{"formula": "beta-silicon nitride", "sg": "P63/m", "case": "point defect Sb_Si, direction-averaged, q = +1, n_def = 1e20 cm⁻³, carrier-phonon scattering not included", "xc": "PBEsol (partly with r2SCAN force constants) + T-matrix and Boltzmann transport", "remark": "the same calculation in r2SCAN missed its lab check on dopants that give free carriers; the defect's scattering is probably a little low; may not be converged in the phonon mesh; this method makes the pure crystal's conductivity far too high", "added lattice thermal resistivity Δ(1/κL) at 300 K [m K/kW]": 11}